Calculated properties

crystal	system	theory	R_Hf–O (reacting bond in reactant 1) [Å]	first-reactant Mayer bond order for the Hf–O bond that undergoes reaction	atomic charge of Hf in the first reactant from Hirshfeld population analysis [e]
gas-phase reaction Hf(CH3O)3Cp + cyclo[NHSiH2NHSiH2] → Hf(cyclo[NSiH2NHSiH2])(CH3O)2Cp + CH3OH	second reactant: a molecular model of a silazane ring of two Si; surface modeled: silicon nitride	ωB97X-D3(BJ)	1.94	1.02	0.73